Simulation summary

With LDA+U, we obtain for TiSn2SiO8 [P-1] (remark: doubtful) a m_e* of 1.19 m₀.
Calculations on PbMg2I6 [R3m, no. 160] (-2.4% uniaxial strain along [0001], other dimensions held) with DFT (LDA) yield a m_e* of 0.46 m₀.
Calculations on ScGaO3 [R3c, no. 161] (on the lattice of ScAlO3) with mBJ (remark: doubtful) yield a m_e* of 3.28 m₀.
Calculations on Ba2LaNbO6 [C2/m, no. 12] (-0.8% biaxial strain in the (010) plane) with DFT-PBEsol yield a m_e* of 0.78 m₀.
Calculations on ScGa2BN4 [Pm, no. 6] with DFT-PBE yield a m_e* of 0.27 m₀.
With DFT (r2SCAN), we obtain for ordered Si0.5Ge2.5N4 [Pm, no. 6] (+0.75% uniaxial strain along [001]) a m_e* of 0.29 m₀.
With DFT-PBEsol, we obtain for ZrGeSi2O8 [C2, no. 5] a m_e* of 0.68 m₀.
With DFT (LDA), we obtain for ordered AgGa0.5Al0.5Te2 [I-4, no. 82] a m_e* of 0.07 m₀.
With DFT-PBE, we obtain for Na3F2Cl [C2/c, no. 15] a m_e* of 0.50 m₀.
With DFT-PBE, we obtain for CsCaIBr2 [P4/mmm, no. 123] a m_e* of 0.32 m₀.
Calculations on a sheet of ordered Bi2S1.5Te1.5 (+3% uniaxial strain in its plane, at right angles to a shortest lattice vector, other dimensions held) with DFT-PBEsol yield a m_e* of 0.11 m₀.
With DFT-PBEsol, we obtain for ordered AlAs0.5Sb0.5 [R3m, no. 160] a m_e* of 0.10 m₀.
With DFT (r2SCAN), we obtain for In2Al4P3As3 [Cm, no. 8] (remark: doubtful) a m_e* of 0.33 m₀.
With optB88-vdW, we obtain for CrO3 (chromium trioxide) [Ama2, no. 40] (+2% uniaxial strain along [100]) (remark: doubtful) a m_e* of 5.09 m₀.
Calculations on SbAl5P3As3 [Cm, no. 8] with DFT (r2SCAN) yield a m_e* of 0.45 m₀.
With DFT-PBEsol, we obtain for a sheet of SnS2 (tin disulfide) a m_e* of 0.35 m₀.
Calculations on GeTiO3 [Amm2] with DFT-PBE (remark: doubtful) yield a m_e* of 1.44 m₀.
Calculations on AsBiO4 [Cmcm, no. 63] with LDA+U yield a m_e* of 0.48 m₀.
Calculations on ordered InGa0.5Al0.5O3 [R3, no. 146] with RPBE yield a m_e* of 0.20 m₀.
With DFT-PBE, we obtain for Zn2ZrTiO6 [C2/m] a m_e* of 1.24 m₀.
Calculations on Li7NbO6 [R3, no. 146] (+3% biaxial strain in the (10-10) plane, other dimensions held) with DFT-PBE (remark: doubtful) yield a m_e* of 2.57 m₀.
Calculations on InCu7O4 [P2/m, no. 10] with DFT-PBE (remark: doubtful: the gap is so narrow that the bands may be inverted) yield a m_e* of 0.20 m₀.
Calculations on MgAg6Cl8 [Fm-3m, no. 225] with GFN1-xTB (tight binding) yield a m_e* of 0.69 m₀.
With DFT-PBE, we obtain for ScGa2AlO6 [Cm, no. 8] a m_e* of 0.35 m₀.